DFT results

a-InGaZnO4 cooled at a rate of 270 × 10¹² K/s, O atom (neighbours Ga at 1.98 Å (which has 5 O), In at 2.07 Å (4 O), In at 2.08 Å (5 O); 3.18 Å from the defect) at an O vacancy (charge +2; the missing O was bonded to 2 In, 1 Ga and 1 Zn; nearest metals In at 2.3 Å, Zn at 2.5 Å, In at 3.0 Å, Ga at 3.3 Å and Ga at 3.4 Å) by r²SCAN with half a core hole (remark: such values missed their lab check; a learned potential made the glass; includes a lasting rearrangement of the glass) => shift in the O K-edge absorption threshold with respect to the same atom without the defect -0.51 eV, E_centroid(with defect) − E_centroid(without defect) for the same atom's O K-edge absorption 0.02 eV